DFT results

compound	symmetry	system	method	volume [Å^3/atom]
Lu2InN3	Immm, no. 71	-	PBE	13.3
Y2TaNbO8	C222	at 3 GPa	PET-OMAD-S+D3(BJ) (machine-learned potential)	14.1